r2SCAN predicts that V_O with added F near the a-Al2O3/a-InGaZnO4 interface (5.1 Å into the amorphous Al2O3 from interface 1) (remark: one site in one model; not checked against measurements) has an E_bind of F (isolated-atom reference, positive = stable against loss of the atom), same charge +1 with and without the atom of 7.37 eV.
HSE06 predicts that an O vacancy with added F near the interface of amorphous SiO2 on amorphous InGaZnO4 (model 2) (2.3 Å into the amorphous InGaZnO4 from interface 1) (remark: one site in one model; not checked against measurements) has an E_bind of F (isolated-atom reference, positive = stable against loss of the atom), same charge +1 with and without the atom of 5.85 eV.